Zn₅Al₂ (I4/mmm), at 2.5 gigapascals
functional: DFT (LDA)
density of electronic states g(E) within roughly 0.2 eV on either side of the Fermi level: 0.263 states/eV per atom

L10 TiRh, (001) biaxial strain, ε = +2%
functional: DFT (PBEsol)
density of electronic states g(E) within roughly 0.2 eV on either side of the Fermi level: 1.297 states/eV per atom
avg. Fermi velocity vF: 3.512 10⁵ m/s
avg. in-plane stress (+ = tension): 2.358 GPa

La3Pt3InGaSn (Pm)
functional: MS1
density of electronic states g(E) within roughly 0.2 eV on either side of the Fermi level: 0.607 states/eV per atom

Ti₃CoPt₂Si₃ (P3m1), (0001) biaxial strain, ε = +2%
functional: PBEsol+SOC
density of electronic states g(E) within roughly 0.2 eV on either side of the Fermi level: 0.649 states/eV per atom

UCoGa (P6̄2m)
functional: TM
density of electronic states g(E) within roughly 0.2 eV on either side of the Fermi level: 1.121 states/eV per atom
spin polarization around the Fermi energy: 35.23 %
highest spin magnetic moment among all atomic sites: 1.529 μ_B

CrCo₃ (Pmmn)
functional: DFT (LDA)
density of electronic states g(E) within roughly 0.2 eV on either side of the Fermi level: 1.144 states/eV per atom
spin polarization around the Fermi energy: -1.38 %
highest spin magnetic moment among all atomic sites: 0.521 μ_B

Ba₃Ni₂O₅ (Cmmm)
functional: DFT (PBEsol)
density of electronic states g(E) within roughly 0.2 eV on either side of the Fermi level: 0.613 states/eV per atom
spin polarization around the Fermi energy: -53.99 %
highest spin magnetic moment among all atomic sites: 0.320 μ_B

Ni₂Pd₄Ge₃ (Amm2), (001) biaxial strain, ε = +2%
functional: DFT (PBEsol)
density of electronic states g(E) within roughly 0.2 eV on either side of the Fermi level: 0.330 states/eV per atom
E_strained − E_unstrained: 5.437 meV per atom
avg. in-plane stress (+ = tension): 3.317 GPa

Sn₂ZrS₃Te₃ (P3m1)
functional: r²SCAN+rVV10
density of electronic states g(E) within roughly 0.2 eV on either side of the Fermi level: 0.202 states/eV per atom

Ta2Ni2Zn3 (C2/m)
functional: vdW-DF-cx
density of electronic states g(E) within roughly 0.2 eV on either side of the Fermi level: 0.585 states/eV per atom

Zr₂As₂Te (Immm)
functional: hybrid DFT (HSE06)
density of electronic states g(E) within roughly 0.2 eV on either side of the Fermi level: 0.080 states/eV per atom

CuInSn (R-3m)
functional: DFT (PBEsol)
density of electronic states g(E) within roughly 0.2 eV on either side of the Fermi level: 0.379 states/eV per atom

HfTi₅C₄ (P3m1)
functional: r²SCAN+D3(BJ)-ATM
density of electronic states g(E) within roughly 0.2 eV on either side of the Fermi level: 0.293 states/eV per atom

Mg₄IrPtAl₂ (P6̄m2), (0001) biaxial strain, ε = +2%
functional: DFT (LDA)
density of electronic states g(E) within roughly 0.2 eV on either side of the Fermi level: 0.501 states/eV per atom

Hf₄Ru₃Co (Pmmm)
functional: DFT (LDA)
density of electronic states g(E) within roughly 0.2 eV on either side of the Fermi level: 0.579 states/eV per atom
highest spin magnetic moment among all atomic sites: 0.000 μ_B

Co₅Ni₃ (I4̄m2)
functional: DFT (PBEsol)
density of electronic states g(E) within roughly 0.2 eV on either side of the Fermi level: 0.991 states/eV per atom
spin polarization around the Fermi energy: -70.96 %
highest spin magnetic moment among all atomic sites: 1.714 μ_B

V₃B₂ (P4/mbm)
functional: SCAN
density of electronic states g(E) within roughly 0.2 eV on either side of the Fermi level: 0.343 states/eV per atom

MnCo2InN (P4/mmm), -0.8% uniaxial strain along [001]
functional: DFT (r2SCAN)
density of electronic states g(E) within roughly 0.2 eV on either side of the Fermi level: 0.453 states/eV per atom
spin polarization around the Fermi energy: -55.16 %
highest spin magnetic moment among all atomic sites: 3.314 μ_B

CdZr₂Mo (P4/mmm)
functional: AM05
density of electronic states g(E) within roughly 0.2 eV on either side of the Fermi level: 0.872 states/eV per atom

Sn5Ge3Si2 (Imm2)
functional: MS0
density of electronic states g(E) within roughly 0.2 eV on either side of the Fermi level: 0.048 states/eV per atom

Y₂GaAl (P4/mmm)
functional: HSE12
density of electronic states g(E) within roughly 0.2 eV on either side of the Fermi level: 0.236 states/eV per atom
avg. Fermi velocity vF: 7.751 10⁵ m/s

Mg3LaSc2 (P4/mmm)
functional: HSE12+SOC
density of electronic states g(E) within roughly 0.2 eV on either side of the Fermi level: 0.641 states/eV per atom

Pb₂CoSbO₆ (Fm3̄m)
functional: PBEsol+SOC
density of electronic states g(E) within roughly 0.2 eV on either side of the Fermi level: 0.594 states/eV per atom
highest spin magnetic moment among all atomic sites: 2.763 μ_B
largest single-atom μ_orb (magnitude): 0.116 μ_B

IrCu₂Al₄ (Cmmm), at 1.5 gigapascals
functional: v2-sregTM
density of electronic states g(E) within roughly 0.2 eV on either side of the Fermi level: 0.244 states/eV per atom